Computed values

## HfO2 in Pca21, Mg on Hf's site next to Ti on Hf's site
r²SCAN results
remark: the host may rearrange around Mg_Hf–Ti_Hf(0)
(0/2-) thermodynamic transition level above the valence band edge: 0.63 eV

## NbRuSb half-Heusler, vacant Ru site
r2SCAN with HSE06 band edges results
(2+/+) thermodynamic transition level above the valence band edge: 1.00 eV
(2+/+) thermodynamic transition level below the conduction band edge: 0.01 eV
(+/0) thermodynamic transition level above the valence band edge: 1.01 eV
(+/0) thermodynamic transition level below the conduction band edge: 0.00 eV

## MgMoN2 in P63/mmc, Co on Mg's site, in the growth that favours it most
r2SCAN with HSE06 band edges results
formation energy ΔE_f with the Fermi level at the center of the bandgap: 1.13 eV

## AgMoO2(PO4) in P21/c, O vacancy, site 4e at 0.04 0.16 0.76
DD-RSH-CAM results
(2+/+) thermodynamic transition level above the valence band edge: 1.90 eV
(2+/+) thermodynamic transition level below the conduction band edge: 2.92 eV

## ordered Zr₀.₅Ti₀.₅NiCuAl(001) surface in P4̄m2, #115, outermost layer NiCu, subsurface TiAl
r²SCAN results
workfunction: 4.61 eV

## scheelite-type scandium vanadate in I4₁/a, #88, Fe substituting for Sc
r2SCAN with HSE06 band edges results
remark: further charges may be stable
(2+/0) thermodynamic transition level above the valence band edge: 0.56 eV
(2+/0) thermodynamic transition level below the conduction band edge: 3.42 eV
(0/-) thermodynamic transition level above the valence band edge: 2.74 eV
(0/-) thermodynamic transition level below the conduction band edge: 1.23 eV

## Cu₂O₄Sr in I4₁/a, #88, neutral vacant O site, under oxygen-rich conditions
r²SCAN results
formation energy E_f: 1.95 eV

## barite (barium sulfate), vacant O site, Wyckoff position 8d at (0.08, 0.03, 0.81)
r2SCAN with HSE06 band edges results
unpaired-spin count for q = +2: 0.00
unpaired-spin count for q = +1: 1
unpaired-spin count for q = 0: 0.00

## LaSb0.244P0.756 in Fm-3m, random alloy
r2SCAN+rVV10 results
mixing enthalpy: 35.2 meV per atom
mixing enthalpy interaction parameter: 0.381 eV per shared site
density: 5.43 g cm⁻³
(V − V_Vegard)/V_Vegard: 0.1 %

## As₄Ga₂MgSn in I4̄2m, #121, H in an interstitial position, optimal growth conditions for forming the defect
r2SCAN+rVV10 with HSE06 band edges results
E_f(q = +1, E_F = E_VBM): 1.09 eV
E_f(q = -1, E_F = E_VBM): 2.81 eV

## CuIrSiS4 in Imma, (110) surface, ending in half a plane of Cu over 2 S
r²SCAN results
filled surface-state position with respect to the VB maximum: 0.26 eV
mean of the two principal surface stresses (tension positive): 0.3 N/m

## InS₂Ta(0001) surface in P6̄m2, #187, outermost layer half a layer of In, subsurface S
r²SCAN results
outward displacement of the outermost In atoms relative to the slab centre: -0.77 Å

## ordered CdTe₀.₈₇₅Se₀.₁₂₅(110) surface in F4̄3m, #216, outermost layer half a layer of Cd₄Te₄, subsurface Cd₄Te₃Se
r2SCAN+rVV10 results
filled surface-state position with respect to the VB maximum: 0.17 eV
mean of the two principal surface stresses (tension positive): 0.3 N/m

## H₆Li₃Rh(100) surface in Pnma, #62, outermost layer Li, subsurface LiH₂, from the bulk band edges
HSE results
E_vac − E_CBM: 2.58 eV

## paraelectric hexagonal YMO(101̄0) surface, outermost layer MnO₂, subsurface Y₂O₂
r2SCAN+U results
outward displacement of the outermost Mn atoms relative to the slab centre: -0.36 Å

## OSc₄ in Cmce, #64, neutral vacant O site, under oxygen-rich conditions
r²SCAN results
unrelaxed formation energy E_f: 6.50 eV
change in total magnetization: 0.0 μ_B